DFT results

Task: estimate the DFT-PBEsol result for Pd substituting for In in Nb3In (Pm-3n) (1 in 8) (remark: doubtful).
Answer: substitution energy -0.61 eV

Q: What does DFT-PBEsol give for PtCo3Ge4 (Pm)?
A: The mean atomic volume is 13.6 Å3/atom.

Q: What does AM05 give for WMo2Al (P42/mmc) (remark: doubtful: it includes the strain energy of another functional's geometry)?
A: The ΔEf is -0.18 eV atom⁻¹.

Task: estimate the PBEsol+SOC result for TbHg (Pm-3m).
Answer: mean density of states in a window of roughly ±0.2 eV centred on EF 4.715 states/eV per atom, largest single-site spin moment (m_max) 5.578 μB and largest orbital moment magnitude on any atom 1.918 μB

Q: What does DFT-PBEsol give for the (11-20) surface of AgAlSe2 (R-3m) (7.4 Å film)?
A: The CBM depth below vacuum is 4.13 eV.

Task: estimate the DFT-PBEsol result for Hg3ZnSeTe3 (Pmm2).
Answer: K0 46 GPa

Task: estimate the DFT-HSE06 result for DyPdBi (F-43m) (remark: doubtful: the cells may be in different spin or electronic states, so their differences needn't come from the stated change).
Answer: mean density of states in a window of roughly ±0.4 eV centred on EF 1.333 states/eV per atom, degree of spin polarisation around EF -96.68 % and largest single-site spin moment (m_max) 4.958 μB

Q: What does DFT-r2SCAN give for a substitutional N impurity at the C site (NC) in Ti2TlC MAX phase (1 out of 8)?
A: The unit-cell edge length a is 3.160 Å, the cell length c is 14.08 Å, the doped-site bond distance d_avg, averaged over the 6 nearest neighbours is 2.116 Å and the ΔV_atom/V_atom is -0.545 %.

Q: What does DFT-HSE06 give for a substitutional Br impurity at the Se site (BrSe) (next to 4 Hg) in Hg3Zn5S5Se3 (P3m1) (1 out of 9) (remark: doubtful)?
A: The total magnetic moment per cell is 0.500 μB and the largest single-site spin moment (m_max) is 0.033 μB.

Task: estimate the DFT-PBEsol result for Ag3Al (11-20) (P-6m2) (8.7 Å thick film).
Answer: mean density of states in a window of roughly ±0.2 eV centred on EF 0.316 states/eV per atom

Q: What does HLE16 give for Li3CuCl4 (R3m)?
A: The conduction-band effective mass is 0.70 mₑ.

Task: estimate the DFT-PBEsol result for a substitutional Re impurity at the Mg site (ReMg) in magnesium acetylide (P42/mnm) (1 out of 16).
Answer: calculated gap between the highest occupied and lowest unoccupied levels 0.438 eV